With RPBE, we obtain for TaAl3 [No. 139] (D0₂₂ lattice under isotropic (hydrostatic) tension) a stress under hydrostatic tension at 12% mean linear strain of 20.9 GPa, a stress under hydrostatic tension at 14% mean linear strain of 21.3 GPa, a stress under hydrostatic tension at 16% mean linear strain of 21.4 GPa, a stress under hydrostatic tension at 18% mean linear strain of 21.0 GPa and a stress under hydrostatic tension at 20% mean linear strain of 20.4 GPa.